{"formula": "β-BBO (BBO)", "xc": "r²SCAN shifted to the HSE06 gap", "refractive index perpendicular to the c axis at 589 nm": 1.68, "refractive index along the c axis at 589 nm": 1.58, "observed": "refractive index 1.6674 (single crystal, at 643.85 nm, in the basal plane), refractive index 1.6161 (β, single crystal, at 266 nm, along c)"}
{"formula": "Zn2PdF6", "sg": "P-31m, no. 162", "xc": "r²SCAN shifted to the HSE06 gap", "refractive index perpendicular to the c axis at 589 nm": 1.64, "refractive index along the c axis at 589 nm": 1.63}
{"formula": "HgNiPuO6", "sg": "C2/c", "xc": "r²SCAN+U shifted to the HSE06 gap", "refractive index at 589 nm in a direction 44° from the a axis": 2.40, "principal index of refraction at λ = 589 nm with vibration direction 43° from c": 2.61, "RI at 589 nm (along b)": 2.90}
{"formula": "Tl2LaHoS4", "sg": "P2/m, no. 10", "xc": "r²SCAN+rVV10 shifted to the HSE06 gap", "RI at 589 nm (along b)": 2.73, "refractive index along the a axis at 589 nm": 2.74, "refractive index n for 589 nm light polarised normal to (001)": 2.80}